Simulation summary

DFT-r2SCAN predicts that a germanium interstitial defect (Ge_{i}) in Ta2AlC [P6_3/mmc] has a local magnetic moment on Ge of 0 μ_B, a relaxation volume ΔV_rel of 11.9 Å³, a nearest Ge–Al separation of 2.35 angstrom and a nearest Ge–Ta separation of 2.79 angstrom.